First-principles data

When Pb3Nb2TiO9 [P-3m1] is calculated with r2SCAN, the density of states N(E) averaged over approximately E$_{F}$ ± 0.4 eV is 0.307 states/eV per atom, the arithmetic mean of the Voigt and Reuss shear moduli is 62.47 GPa, the Hill Young's modulus E$_{H}$ is 168.7 GPa, the C11 is 267.2 GPa, the C12 is 143.2 GPa and the C13 is 155.7 GPa.
When orthorhombic Hf$_{2}$TiNi$_{4}$Ge$_{4}$ [Immm, orthorhombic] (+1.6% uniaxial strain parallel to [010]) is calculated with r2SCAN, the density of states N(E) averaged over approximately E$_{F}$ ± 0.4 eV is 0.414 states/eV per atom, the ΔE vs. the undeformed cell is 2.249 meV per atom and the uniaxial stress σ (positive in tension) is 3.193 GPa.
When trigonal Hf$_{3}$ZrIn$_{2}$C$_{2}$ [P$\bar{3}$m1, trigonal] is calculated with PBEsol, the density of states N(E) averaged over approximately E$_{F}$ ± 0.4 eV is 0.303 states/eV per atom.
When orthorhombic RuCo$_{2}$IrRh$_{2}$Al$_{6}$ [Pmm2, orthorhombic] (Pmm2 ordering, 17% unlike pairs) is calculated with PBEsol, the density of states N(E) averaged over approximately E$_{F}$ ± 0.4 eV is 0.303 states/eV per atom, the spin polarization ratio near the Fermi energy is 1.29 %, the maximum local spin moment is 0.104 Bohr magnetons and the total energy minus that of the Pmm2 configuration in which 33% of pairs are unlike is -2.395 meV per atom.
We ran LDA on Hf3NbO8 [Cmmm] and found that its density of states N(E) averaged over approximately E$_{F}$ ± 0.4 eV is 0.397 states/eV per atom.
When HfTiSn4Al6 [I-42m] (on the lattice of HfTiGa4Al6) is calculated with r2SCAN, the density of states N(E) averaged over approximately E$_{F}$ ± 0.4 eV is 0.358 states/eV per atom.
We ran HSEsol on rhombohedral Ag$_{8}$In$_{3}$Sn [R3m, rhombohedral] (remark: doubtful: the k-mesh, or the interpolation on it, may be too coarse) and found that its density of states N(E) averaged over approximately E$_{F}$ ± 0.4 eV is 0.282 states/eV per atom.
We ran N12 on orthorhombic Nb$_{2}$WReS$_{8}$ [Pmm2, orthorhombic] (constrained to the Nb$_{2}$WReSe$_{8}$ lattice) and found that its density of states N(E) averaged over approximately E$_{F}$ ± 0.4 eV is 0.504 states/eV per atom and its maximum local spin moment is 0.000 Bohr magnetons.